Calculated properties

r²SCAN predicts that CrIr₃Ti₄ (P4/mmm) has a ρλ figure of merit along the worst transport axis of 29.0 ×10⁻¹⁶ Ω m² and a transport spin polarisation of -10 %.
r²SCAN gives Fe₄LaSi (Cmmm) a ρλ figure of merit along the worst transport axis of 38.1 ×10⁻¹⁶ Ω m².
r²SCAN gives Al₃La₆Zn (P2₁/m) a ρλ figure of merit along the worst transport axis of 47.6 ×10⁻¹⁶ Ω m².
r²SCAN gives BaBi₄Rh₆ (P-6m2) a ρλ figure of merit along the worst transport axis of 25.3 ×10⁻¹⁶ Ω m².
r²SCAN predicts that La2Cu3Ga4Ge (P-4m2) has a ρλ figure of merit along the worst transport axis of 30.7 ×10⁻¹⁶ Ω m².
r²SCAN gives Nb₃Ru₄Sc (Pmmm) a ρλ figure of merit along the worst transport axis of 19.9 ×10⁻¹⁶ Ω m² and a transport spin polarisation of -5 %.
r²SCAN+rVV10 predicts that AlBi₄Sr₄ (P4₂/nmc) has a ρλ figure of merit along the worst transport axis of 55.6 ×10⁻¹⁶ Ω m².
r²SCAN predicts that YFeB14 (Imma) has a ρλ figure of merit along the worst transport axis of 96.8 ×10⁻¹⁶ Ω m².
r²SCAN predicts that Pt₃RhSb₄Sr₂ (P-4m2) has a ρλ figure of merit along the worst transport axis of 52.3 ×10⁻¹⁶ Ω m².
r²SCAN predicts that Ca₂NPtRh (P4/mmm) has a ρλ figure of merit along the worst transport axis of 26.9 ×10⁻¹⁶ Ω m².
r²SCAN predicts that AuLaSrZn (P4mm) has a ρλ figure of merit along the worst transport axis of 40.0 ×10⁻¹⁶ Ω m².
r²SCAN gives Cu₈Ga₂Mn (C2/m) a ρλ figure of merit along the worst transport axis of 17.9 ×10⁻¹⁶ Ω m².
r²SCAN gives Ir₆NiRu₂ (C2/m) a ρλ figure of merit along the worst transport axis of 8.82 ×10⁻¹⁶ Ω m².
r²SCAN gives Ge₄Mn₄Zr₃ (Immm) a ρλ figure of merit along the worst transport axis of 115 ×10⁻¹⁶ Ω m².
r²SCAN gives AsBaO₆Pt (P312) a ρλ figure of merit along the worst transport axis of 663 ×10⁻¹⁶ Ω m² and a transport spin polarisation of -100 %.
r²SCAN predicts that SrPtSn3 (I4mm) has a ρλ figure of merit along the worst transport axis of 23.7 ×10⁻¹⁶ Ω m².
r²SCAN gives As₄Rh₆Yb (P-6m2) a ρλ figure of merit along the worst transport axis of 19.9 ×10⁻¹⁶ Ω m² and a transport spin polarisation of 7 %.
r²SCAN gives Si₆V₅W₅ (Amm2) a ρλ figure of merit along the worst transport axis of 29.7 ×10⁻¹⁶ Ω m².
r²SCAN predicts that Cu₃NiZn₂ (C2/m) has a ρλ figure of merit along the worst transport axis of 15.5 ×10⁻¹⁶ Ω m².
r²SCAN gives ordered In₀.₇₅Al₀.₂₅ (R-3m) a ρλ figure of merit along the worst transport axis of 8.96 ×10⁻¹⁶ Ω m².
r²SCAN+rVV10 predicts that Ag2MnAlSe4 (I-4) has a ρλ figure of merit along the worst transport axis of 51.5 ×10⁻¹⁶ Ω m² and a transport spin polarisation of 100 %.
r²SCAN+rVV10 predicts that Au₂BiLa (P6₃/mmc) has a ρλ figure of merit along the worst transport axis of 36.8 ×10⁻¹⁶ Ω m².
r²SCAN gives Al₁₀Ru₂Sc (Cmcm) a ρλ figure of merit along the worst transport axis of 47.3 ×10⁻¹⁶ Ω m².
r²SCAN predicts that AlGe₃Ni₄Sr₂ (P-4m2) has a ρλ figure of merit along the worst transport axis of 24.9 ×10⁻¹⁶ Ω m².
r²SCAN predicts that Sc3Cu2Zn7 (R-3m) has a ρλ figure of merit along the worst transport axis of 12.7 ×10⁻¹⁶ Ω m².
r²SCAN gives InLuPt (P-62m) a ρλ figure of merit along the worst transport axis of 22.4 ×10⁻¹⁶ Ω m².
r²SCAN gives CaIrNiSi₂ (I-4m2) a ρλ figure of merit along the worst transport axis of 17.1 ×10⁻¹⁶ Ω m².
r²SCAN gives CuTi₄Zn₃ (P4/mmm) a ρλ figure of merit along the worst transport axis of 21.4 ×10⁻¹⁶ Ω m².
r²SCAN predicts that BaPt4Ge4 (I4/m) has a ρλ figure of merit along the worst transport axis of 36.9 ×10⁻¹⁶ Ω m².
r²SCAN+U+rVV10 gives Cl₇CrRb₃ (P4/mbm) a ρλ figure of merit along the worst transport axis of 109 ×10⁻¹⁶ Ω m² and a transport spin polarisation of 99 %.
r²SCAN gives AgCa₂Rh (P4/mmm) a ρλ figure of merit along the worst transport axis of 23.9 ×10⁻¹⁶ Ω m².
r²SCAN+rVV10 gives Br₃RuY₃ (P2₁/m) a ρλ figure of merit along the worst transport axis of 405 ×10⁻¹⁶ Ω m².